Calculated properties

AlMoO(PO4)2 in P4/ncc, neutral Al vacancy, Al-rich conditions by r²SCAN+U -> formation enthalpy 13.1 eV
MgCdGe2As4 in I-4, neutral Cd vacancy, Cd-rich by r²SCAN+rVV10 -> formation enthalpy 2.3 eV
CoRh2O4 in Fd-3m, neutral O vacancy, O-rich by r²SCAN+U -> formation enthalpy 3.5 eV
γ-BaP2O6, neutral O vacancy, Wyckoff position 4e at (0.29, 0.03, 0.82), O-rich limit by r2SCAN meta-GGA -> formation enthalpy 4.2 eV
Mo2Se3S in P-6m2, neutral S vacancy, S-rich by r²SCAN+rVV10 -> formation enthalpy 3.5 eV
ordered CoGa0.5Al0.5 in P4/mmm, neutral Al vacancy, Al-rich conditions by r2SCAN meta-GGA (remark: ends as Co on Al's site beside a vacancy of Co) -> formation enthalpy 2.4 eV
Ba4GaSbO8 in Cmmm, neutral O vacancy, lattice site 8o, fractional coordinates 0.26, 0, 0.26, O-rich environment by r2SCAN meta-GGA -> formation enthalpy 3.9 eV
rock-salt BaO, neutral Ba vacancy, Ba-rich conditions by r2SCAN meta-GGA -> formation enthalpy 6.9 eV
EuMgH4 in Cmc2_1, neutral Eu vacancy, Eu-rich conditions by r2SCAN meta-GGA -> formation enthalpy 2.7 eV
Ca3NbN3 in Cmcm, neutral N vacancy, Wyckoff site 8g, x = 0.2, y = 0.62, z = 0.25, nitrogen-rich environment by r2SCAN meta-GGA -> formation enthalpy 3.9 eV
Hf5CuPb3 in P63/mcm, neutral Hf vacancy, site 4d at 1/3 2/3 0, Hf-rich by r2SCAN meta-GGA -> formation enthalpy 1.1 eV
α-PbO2-type GeO2 in Pbcn, neutral Ge vacancy, Ge-rich conditions by r2SCAN meta-GGA -> formation enthalpy 11.6 eV
Sr3YRhO6 in R-3c, neutral Sr vacancy, Sr-rich conditions by r2SCAN meta-GGA -> formation enthalpy 7.0 eV
Bi12SnO20 in I23, neutral Sn vacancy, Sn-rich conditions by r2SCAN meta-GGA -> formation enthalpy 6.4 eV
La3Mn2Sb3O14 in R-3m, neutral Mn vacancy, 3a position, fractional coordinates 0, 0, 0, manganese-rich environment by r²SCAN+U -> formation enthalpy 3.7 eV
Nd4PmTm3Se8 in R-3m, neutral Nd vacancy, Wyckoff position 9e at (0.5, 0, 0), Nd-rich limit by r²SCAN+rVV10 -> formation enthalpy 1.1 eV
Y4TiSi2O9F6 in Cmcm, neutral Ti vacancy, Ti-rich conditions by r2SCAN meta-GGA -> formation enthalpy 15.3 eV
RuGa3 in P42/mnm, neutral Ga vacancy, site 4c at 0 0.5 0, Ga-rich by r2SCAN meta-GGA -> formation enthalpy 2.8 eV
CrCoSi in Pnma, neutral Cr vacancy, Cr-rich conditions by r2SCAN meta-GGA -> formation enthalpy 2.6 eV
AgVP2S6 in P2/c, neutral S vacancy, Wyckoff site 4g, x = 0.28, y = 0.1, z = 0.99, sulfur-rich environment by r²SCAN+rVV10 -> formation enthalpy 0.8 eV
LiBaF3 in Pm-3m, neutral F vacancy, F-rich by r2SCAN meta-GGA -> formation enthalpy 7.0 eV
Pt2Sc2O7 in Fd-3m, neutral Sc vacancy, Sc-rich conditions by r2SCAN meta-GGA -> formation enthalpy 11.9 eV
RbSn2Cl5 in I4/mcm, neutral Rb vacancy, Rb-rich conditions by r²SCAN+rVV10 -> formation enthalpy 5.3 eV
Cr3Si-type Mo3Al, neutral Al vacancy, Al-rich conditions by r2SCAN meta-GGA -> formation enthalpy 3.9 eV